First-principles data

silicon-I, Sn_Si–C_i, charge +1, spin 1/2, about Cs symmetry, nucleus: Si with 1 C at 1.82 Å and 3 Si at 2.34 to 2.40 Å, 1.82 Å from the atom with the most spin
functional: DD-PBE0 on HSE06 geometries
remark: sensitive to the k-mesh
net spin within the atom's Voronoi cell: 0.022 electrons